Simulation summary

Task: estimate the HSE06 hybrid DFT result for Al4PN3 [Pm-3m, #221].
Answer: mean atomic volume 10.3 Å^3/atom